Calculated properties

- MgNiAs (space group No. 129): r2SCAN net magnetic moment 0.00 μB/atom
- neodymium orthoantimonate (space group No. 14): r2SCAN (remark: 4f moments left out) net magnetic moment 0.00 μB/atom
- LaCuS2 (space group No. 14): r2SCAN+rVV10 net magnetic moment 0.00 μB/atom
- ZrGa5 (space group Cmmm): r2SCAN net magnetic moment 0.00 μB/atom